First-principles data

| Formula | Space group | Case | Method | Remark | Result |
|---|---|---|---|---|---|
| C11b AlCr$_{2}$ | - | +1.5% uniaxial deformation along [001] | HSE06 | - | average DOS within approximately ±0.2 eV of the Fermi level 0.450 states/eV per atom; avg. Fermi velocity v$_{F}$ 5.068 10⁵ m/s |
| Ti$_{2}$PtPd | Pm | - | EAM (force field) | doubtful; without LO-TO splitting | maximum zone-center phonon frequency (no LO-TO splitting) 260 1/cm |